DFT results

freestanding anatase (I41/amd) TiO2 (001) slab with 6 cation layers, εxx = εyy = -2%, clean slab
functional: r2SCAN+rVV10
remark: not checked against measurements
in-plane σ_bulk parallel to the 3.70 Å cell edge at the same strain (σ > 0 in tension): -5.87 GPa
normal stress in the film plane at 90° to the 3.70 Å cell edge for bulk material under identical strain (compression negative): -5.95 GPa
magnitude of σxy in the identically strained bulk (x along the 3.70 Å cell edge, y in-plane): 0.02 GPa
diagonal component of the surface stress tensor along the 3.70 Å cell edge (tension positive): -0.97 N/m
tension-positive surface stress at right angles to the cell's 3.70 Å side: 8.49 N/m
absolute shear surface stress along the 3.70 Å lattice vector: 0.00 N/m

amorphous InGaZnO4 (cooled at 270 K/ps), In atom (bonded to 6 O; 2.57 Å from the defect) at an O vacancy holding one H (charge -1; as H on metal; the missing O was bonded to 2 In and 1 Ga; nearest metals Zn at 1.7 Å, In at 2.0 Å, In at 2.5 Å, Zn at 3.0 Å and Ga at 3.5 Å)
functional: HSE06 on r2SCAN geometries
remark: such values missed their lab check, which had only other elements; a learned potential made the glass; it may ionize in a larger cell; metals trap two of the electrons, and in HSE06 such forms are almost never as stable as charge +1; the sign means little, as η is near 1
¹¹⁵In quadrupolar coupling constant C_Q: -324 MHz

the reaction MoO2Br2* + Al* → MoO2Br* + AlBr* on Mo(111)
functional: harmonic transition-state theory on r2SCAN+rVV10//rev-vdW-DF2
remark: the same calculation in rev-vdW-DF2 missed its lab check on barriers
log10 of the forward rate constant in s⁻¹ at 200 °C, per site at unit coverages: 3.4
log10 of the forward rate constant in s⁻¹ at 300 °C, per site at unit coverages: 5.1
log10 of the forward rate constant in s⁻¹ at 400 °C, per site at unit coverages: 6.3
log10 of the reverse rate constant in s⁻¹ at 300 °C, per site at unit coverages: 4.3

the gas-phase ligand exchange RhCl3 + Zn(C2H5)2 → Rh(C2H5)Cl2 + Zn(C2H5)Cl
functional: transition-state theory with Eckart tunneling on PW6B95-D3(BJ)//ωB97X-D3(BJ)
remark: not checked against measurements; a ground state's spin is unsure; overstated, as the saddle lies below the reactants; the pair may be trapped as a complex
log10 rate constant (cm3 molecule-1 s-1, 100 °C, high-P limit): -10.9
log10 rate constant (cm3 molecule-1 s-1, 200 °C, high-P limit): -11.7
log10 rate constant (cm3 molecule-1 s-1, 300 °C, high-P limit): -12.2
log10 rate constant (cm3 molecule-1 s-1, 400 °C, high-P limit): -12.6

cubic diamond (carbon), interstitial fluorine atom, in the lowest-lying minimum on its diffusion path
functional: DFT-r2SCAN
remark: this method missed its lab check
lowest of the three principal elastic dipole components, charge +1, Fermi level pinned to the VBM (positive = lattice dilation): 9.0 eV
middle of the three eigenvalues of the elastic dipole P, charge state q = +1, Fermi level pinned at the VBM, P > 0 for expansion: 11.4 eV
largest elastic dipole eigenvalue at charge +1, Fermi energy at the valence-band maximum (positive if the lattice expands): 69.0 eV

third transition state in the aqueous oxidation of the Ga-As bond of Ga(OH)2(H2O)-AsH2 (a cluster model of GaAs) by HO2⁻, 3 further explicit waters, etchant at 1 mol/L, multistep oxidation; at this point: Ga-As breaks and 2 H transfers
functional: ωB97M-V/SMD//B3LYP-D4
WBI of the Ga–As bond to the leaving group: 0.55
IAO charge on the central Ga atom: 1.14 e
IAO charge on the leaving As: 0.77 e

the reaction CH2C* → CHC* + H* on Si/Ti-terminated Ti5Si3(0001)
functional: optB88-vdW//rev-vdW-DF2
remark: the same calculation in rev-vdW-DF2 missed its lab check; the program warned about an electronic state
Ea from the adsorbed reactant: 0.33 eV

amorphous HfO2 with one added Al atom, cell average, taking the minimum-energy configuration from each cell
functional: HSE06 on r2SCAN geometries
remark: not checked against measurements; a learned potential made the glass; charge or spin leaves the guest in some cells; a charge between them is left out, as it didn't stay on the guest
(+3/+1) defect level above the top of the valence band: 4.16 eV